{"formula": "TiSi", "sg": "Cmmm", "xc": "DFT-PBEsol", "density of states within about 0.2 eV of the Fermi energy [states/eV per atom]": 0.571, "Fermi-surface average of v_F [10⁵ m/s]": 4.664}